Calculated properties

r2SCAN predicts that Y3Ir2Ga7 (Cmmm) has a ρλ along the worst axis of 60.3 ×10⁻¹⁶ Ω m². r2SCAN gives TiVCu4Al2 (P4/mmm) a ρλ along the worst axis of 24.2 ×10⁻¹⁶ Ω m². r2SCAN predicts that Mn2Fe3 (P4/mmm, #123) has a ρλ along the worst axis of 29.7 ×10⁻¹⁶ Ω m² and a spin polarization of the current of 17 %. r2SCAN predicts that Ca2AuAl3 (P63/mmc, #194) has a ρλ along the worst axis of 32.6 ×10⁻¹⁶ Ω m². r2SCAN predicts that MgGa2Sn (P4/mmm, #123) has a ρλ along the worst axis of 7.45 ×10⁻¹⁶ Ω m². r2SCAN+rVV10 gives LaPdBi (P63mc, #186) a ρλ along the worst axis of 262 ×10⁻¹⁶ Ω m². r2SCAN predicts that La2Ni3P (Fmmm, #69) has a ρλ along the worst axis of 31.0 ×10⁻¹⁶ Ω m². r2SCAN gives La4AgGeO (Cmcm, #63) a ρλ along the worst axis of 46.0 ×10⁻¹⁶ Ω m². r2SCAN gives Ba2AuZn2 (C2/m, #12) a ρλ along the worst axis of 34.5 ×10⁻¹⁶ Ω m². r2SCAN gives V11FeB8 (P2/m, #10) a ρλ along the worst axis of 25.5 ×10⁻¹⁶ Ω m² and a spin polarization of the current of -22 %. r2SCAN gives Sc6Ge2BiTe3 (C2/m, #12) a ρλ along the worst axis of 44.8 ×10⁻¹⁶ Ω m². r2SCAN gives Y2Ni3IrSi4 (P-4m2, #115) a ρλ along the worst axis of 19.4 ×10⁻¹⁶ Ω m². r2SCAN gives CaAuZnAl2 (Imm2) a ρλ along the worst axis of 11.9 ×10⁻¹⁶ Ω m². r2SCAN gives Gd3Ni5Al19 (Cmcm, #63) a ρλ along the worst axis of 71.1 ×10⁻¹⁶ Ω m². r2SCAN predicts that Sr4AgGa (P4/mmm, #123) has a ρλ along the worst axis of 111 ×10⁻¹⁶ Ω m². r2SCAN predicts that La3Ir (Pnma, #62) has a ρλ along the worst axis of 30.9 ×10⁻¹⁶ Ω m² and a spin polarization of the current of 14 %.